Y4Ti3GeO14 [R-3m], Ti vacancy (V_Ti) by r2SCAN with HSE06 band edges → transition level above valence band (+4/+3) 0.99 eV, transition level below conduction band (+4/+3) 3.50 eV
HgCd2Te2Se [Cmc21], Hg vacancy by HSE06 → transition level above valence band (+2/0) 0.23 eV
rhombohedral LaAlO3 [R-3c], Hf–Sr complex (Hf_Al–Sr_La) by HSE06 → transition level above valence band (+2/+1) 0.03 eV, transition level below conduction band (+2/+1) 5.43 eV, transition level above valence band (+1/0) 0.10 eV, transition level below conduction band (+1/0) 5.37 eV
InGa3As4 [P-43m], O on As's site by HSE06 → transition level above valence band (+1/-1) 0.84 eV, transition level below conduction band (+1/-1) 0.16 eV
KCuZrSe3 [Cmcm], interstitial H by HSE06 → transition level above valence band (+1/-1) 0.63 eV, transition level below conduction band (+1/-1) 0.39 eV
AgGaS2 [Pna21], Ga on S's site, site 4a at 0.1 0.14 0.61 by r2SCAN with HSE06 band edges (remark: further charges may be stable) → transition level above valence band (+3/+1) 0.56 eV
theta-Al2O3, oxygen divacancy (V_O–V_O) by HSE06 → transition level above valence band (+2/0) 3.42 eV, transition level below conduction band (+2/0) 3.15 eV, transition level above valence band (0/-1) 6.37 eV, transition level below conduction band (0/-1) 0.20 eV
Cu3VTe3S [R3m], Mo-on-vanadium substitution (Mo_V) by HSE06 (remark: further charges may be stable) → transition level above valence band (+1/0) 0.40 eV, transition level below conduction band (+1/0) 0.64 eV, transition level above valence band (0/-1) 0.58 eV, transition level below conduction band (0/-1) 0.47 eV
KBH4 [P4_2/nmc], B self-interstitial (B_i) by DD-RSH-CAM (remark: further charges may be stable) → transition level above valence band (+3/+1) 2.88 eV, transition level below conduction band (+3/+1) 7.12 eV, transition level above valence band (+1/0) 5.80 eV, transition level below conduction band (+1/0) 4.20 eV, transition level above valence band (0/-1) 6.65 eV, transition level below conduction band (0/-1) 3.36 eV
wurtzite BP [P6_3mc], Be-on-B substitution (Be_B) by HSE06 → transition level above valence band (0/-1) 0.08 eV, transition level below conduction band (0/-1) 1.63 eV
Ga2GeTe [I-42d], Ga vacancy (V_Ga) by HSE06 → transition level above valence band (+1/-1) 0.15 eV, transition level below conduction band (+1/-1) 0.98 eV, transition level above valence band (-1/-2) 0.72 eV, transition level below conduction band (-1/-2) 0.41 eV, transition level above valence band (-2/-3) 0.95 eV, transition level below conduction band (-2/-3) 0.19 eV
LiNbO3-type MgTiO3, Ti self-interstitial (Ti_i) by r2SCAN with HSE06 band edges (remark: further charges may be stable) → transition level above valence band (+4/+3) 3.45 eV, transition level below conduction band (+4/+3) 1.66 eV